Mg5In2Sn2 (C2/m) by DFT (PBEsol) → formation energy from the elements -0.11 eV atom⁻¹
orthorhombic AsIn3PSb (Pmm2, #25), neutral As antisite on the P site (AsP) (site 2 of 2), 24-atom simulation cell, with respect to the elemental phases by r2SCAN meta-GGA → formation enthalpy -0.10 eV
monoclinic Hf2Se8TiZr (C2/m, #12), nanosheet, 1 monolayer by r²SCAN+D3(BJ) → ionisation energy 5.78 eV
monoclinic AgO4SrV (P21/m, #11), neutral vacancy on the Sr sublattice (v_Sr), 28-atom supercell by HSE06 hybrid DFT → calculated widest gap in the density of states around EF 2.727 eV, calculated E_LUMO − E_HOMO 0.935 eV, cell spin magnetic moment 0.000 Bohr magnetons, max. atomic spin moment ms 0.478 Bohr magnetons
orthorhombic AlCsSe2(110) surface (Ama2, #40), 8.3 Å thick by HSE06 hybrid DFT → mean distance to the closest neighbouring atom 2.607 Å, distance between the top and bottom atomic planes of the slab 7.572 Å, separation of the closest pair of atoms 2.202 Å
rhombohedral Al5Mo (R-3c, #167) by DFT-LDA → density of states within about 0.4 eV of the Fermi energy 0.274 states/eV per atom
CdZnS2 (P-4m2), (100) surface, 9.8 Å film by HSE06 hybrid DFT → specific surface energy 0.42 J/m2
monoclinic Au2Ge2MgSr (C2/m, #12), Cu substitutional on Au (CuAu), on 1 of 8 sublattice sites by HSE06 hybrid DFT → density of states within about 0.4 eV of the Fermi energy 0.331 states/eV per atom
rhombohedral AsSe3Tl3 (R3m, #160), neutral As antisite on the Se site (AsSe), 28-atom supercell by DFT-LDA (remark: doubtful: the moment doesn't fit the electron count, so bands are partly filled on this k-mesh) → cell spin magnetic moment 0.683 Bohr magnetons, max. atomic spin moment ms 0.122 Bohr magnetons
Pb2O3 (Pnma), (001) surface, 5.9 Å film by HSE06 hybrid DFT → specific surface energy 0.24 J/m2
CoAlGe (P4/nmm) by PET-OMat-S (machine-learned potential) → C44 55.11 GPa, ν_VRH 0.281, longitudinal wave speed cL in a polycrystal 5.741 km s⁻¹, polycrystalline transverse sound velocity 3.166 km s⁻¹, Debye temperature from elastic constants 432.6 K
CuGa3As2Se2 (P-4m2), S substituting for As, 1 in 8 by MACE-MPA-0+D3(BJ) (machine-learned potential) → substitutional energy -0.40 eV
tetragonal AuFePt2 (P4/mmm, #123) by v2-sregTM → density of states within about 0.2 eV of the Fermi energy 0.617 states/eV per atom, mean Fermi speed 5.640 10⁵ m/s, spin polarization ratio near the Fermi energy -40.60 %, max. atomic spin moment ms 3.056 Bohr magnetons
Mg3Si2, (100) surface slab, ~8 Å thick, outermost Mg replaced by Li by HSE06 hybrid DFT → calculated band gap Eg 0.00 eV
tetragonal MnPt2Zr(100) surface (I4/mmm, #139), 8.0 Å thick by PET-OMat-S (machine-learned potential) → specific surface energy 1.67 J/m2
rhombohedral CMgTi2(11-20) surface (R-3m, #166), 7.7 Å thick by DFT (PBEsol) → specific surface energy 2.31 J/m2
monoclinic AlGaInP3 (Cc, #9) by WC → calculated band gap Eg 1.54 eV
monoclinic BeHg4Te5 (Cm, #8) by r2SCAN meta-GGA → average volume per atom 32.5 Å^3/atom
orthorhombic BaGaPd2(100) surface (Pmmn, #59), 8.7 Å thick by optPBE-vdW → E_vac − EF 3.30 eV
wolframite-type NiMoO4 (P2/c), Li substituting for Ni, 25% Li by TASK (remark: not the ground state) → cell spin magnetic moment 7.012 Bohr magnetons, max. atomic spin moment ms 1.781 Bohr magnetons
monoclinic Cu5NiPt4(100) surface (C2/m, #12), 13.0 Å thick by SevenNet-l3i5 (machine-learned potential) → specific surface energy 1.82 J/m2
monoclinic HgSeTe7Zn7 (Pm, #6), neutral vacancy on the Zn sublattice (VZn) (site 2 of 7), 32-atom supercell by HSE06 hybrid DFT → calculated widest gap in the density of states around EF 1.497 eV, calculated E_LUMO − E_HOMO 0.000 eV
tetragonal Ba2O6RuTi (P4/mmm, #123), neutral O interstitial (O_i), 30-atom simulation cell, with respect to the elemental phases by r2SCAN meta-GGA → formation enthalpy 2.20 eV
SrCaW2O8 (P2) by DFT-LDA → average volume per atom 12.7 Å^3/atom